Simulation summary

LAK on r2SCAN geometries run on reduced-density amorphous InGaZnO4 (ρ = 5.53 g cm⁻³), O atom (bonded to 1 In, 1 Ga and 1 Zn at 1.90 to 2.09 Å), quenched sample no. 7, free of defects (remark: such values missed their lab check; a learned potential made the glass) finished: electric quadrupole coupling constant C_Q of the O-17 nucleus = 3.68 MHz